crystal, symmetry, system, experiment, method, remark, result
SrSiF, R-3m, -, -, HISS, -, calculated energy gap 1.02 eV
Ti2CSi MAX phase, -, -, -, HSE12, -, lowest zone-center optical phonon frequency (negative if imaginary) 125.7 1/cm
Ga2ZnMgSr, I-4m2, at a pressure of 4 GPa, -, WC, -, cell volume per atom 20.2 A^3/atom
Al3FeTiZr, R3m, -, -, r²SCAN, doubtful, magnetic moment per atom 0.24 μB/atom
Al5C3N, P6_3mc, "ε_biax = +2% in the (0001) plane, all other strains zero", -, r²SCAN, -, strain energy 12.65 meV atom⁻¹; average of the two in-plane principal stresses (tension taken as positive) 8.568 GPa
GaGeAs, R-3m, -, -, optPBE-vdW, -, E_form -0.15 eV atom⁻¹
NaIr2, Fd-3m, -, -, r²SCAN, -, E_form 0.25 eV atom⁻¹
gallium arsenide, P4_2/mnm, -, "GaAs (zincblende, F-43m): band gap 1.43 eV", HSE06, -, calculated smallest direct gap 1.317 eV
Sr4Br3Cl5, Pm, -, -, PBEsol, -, static relative permittivity 6.3
SnMgCl6, R-3, -, -, SevenNet-l3i5 (machine-learned potential), -, cell volume per atom 24.5 A^3/atom
Cd3SbBrCl2, Pm, -, -, HSE06, -, E_form -0.78 eV atom⁻¹
VTaAsP, Imm2, -, -, PBEsol, -, isotropic aggregate VS 3.412 km/s; elastic-constant Debye temperature TD 457.9 K